## MnCo2 (No. 164)
LDA results
TDDFT reflectance at 58.4 nm: 12.5 %
TDDFT reflectance at 30.4 nm: 0.92 %
inverse absorption coefficient α⁻¹ at 58.4 nm from time-dependent density functional theory: 7.1 nm
inverse absorption coefficient α⁻¹ at 30.4 nm from time-dependent density functional theory: 18.6 nm